Calculated properties

Task: estimate the DFT (r2SCAN) result for AcNiC2 [P41].
Answer: compression modulus 125 GPa